First-principles data

| Formula | Symmetry | Theory | Shear modulus [GPa] | Young's modulus [GPa] |
|---|---|---|---|---|
| ZnIn$_{7}$Ga$_{2}$ON$_{9}$ | Cm | DFT (r2SCAN) | 61 | 161 |
| MgTi(PO$_{4}$)$_{2}$ | C2/m | DFT (r2SCAN) | 69 | 164 |